Simulation summary

[DD-RSH-CAM] In2Hf2O7 in C2/m, #12, on the lattice of Ga2Hf2O7: computed lowest direct band-gap energy E_dir = 4.364 eV
[M08-SO] Ca2ZnO3 in Immm: computed lowest direct band-gap energy E_dir = 7.337 eV
[WC] BaAl4O7 in C2/c, +3.6% uniaxial strain along [001]: computed lowest direct band-gap energy E_dir = 3.885 eV
[HSE] Cu3TaS3Te in R3m: computed lowest direct band-gap energy E_dir = 3.148 eV, hole effective mass mh* harmonically averaged over directions = 0.606 m0